Task: estimate the PBEsol ΔSCF on r²SCAN+rVV10 geometries result for a Cl atom (bonded to Si, and to Ta of the surface; one of 2 alike) of intact adsorbed SiH2Cl2 on clean (100) facet of the cubic polymorph of TaN (distorted structure) (coverage 0.65 per nm²) (remark: its lab check passed, but had no case like this; the thin slab distorts; the surface is metastable, as it has a lower form; the slab is probably too thin, so it may be 0.4 eV off; at best metastable, as a reacted form is lower).
Answer: Cl 2p3/2 BE (vs. E_F, one-point calibration to experiment) 199.76 eV

Task: estimate the PBEsol ΔSCF on r²SCAN+rVV10 geometries result for a Cl atom (bonded to Ta; Cl-Ta 2.31 Å; one of 2 alike) of intact adsorbed TaCl5 on bare monoclinic HfO2(-111) (coverage 0.76 per nm²) (remark: its lab check passed, but had no case like this).
Answer: E_B(Cl 2p3/2) (adsorbate-free surface E_vac = 0, calibrated to one experimental line) 204.20 eV

Q: What does HSE06 ΔSCF on r²SCAN+rVV10 geometries give for a Cl atom (in Cl3Si; bonded to Si; one of 3 alike) of the adsorbed product of the step O-H* + SiCl4 → O-SiCl3* + HCl on Ge(100)-2×1 surface saturated with H–Ge–Ge–OH dimers, all oriented the same way within a row (coverage 0.78 per nm²) (remark: its lab check passed, but had no case like this; the product may have lower forms)?
A: The E_B(Cl 2p3/2) (adsorbate-free surface E_vac = 0, calibrated to one experimental line) is 205.08 eV.

Task: estimate the PBEsol ΔSCF on r²SCAN+rVV10 geometries result for a Cl atom (bonded to 3 Pd of the surface; one of 2 alike) of reacted Cl2 (split into 2 × Cl (on Pd)) on adsorbate-free Pd (111) facet (coverage 0.95 per nm²) (remark: other products may be lower).
Answer: Cl 2p3/2 BE (vs. E_F, one-point calibration to experiment) 198.16 eV